{"formula": "amorphous InGaZnO4 cooled from the melt at 3 K/ps", "case": "Zn atom (bonded to 4 O; 3.78 Å from the defect) at interstitial H (charge -1; as H on metal; nearest metals Zn at 1.7 Å, In at 2.0 Å, Ga at 2.4 Å, Zn at 3.0 Å and Ga at 3.1 Å)", "xc": "HSE06 on r2SCAN geometries", "remark": "such values missed their lab check; a learned potential made the glass; usually not the lowest form at this charge", "zinc-67 quadrupolar coupling C_Q [MHz]": 45.6}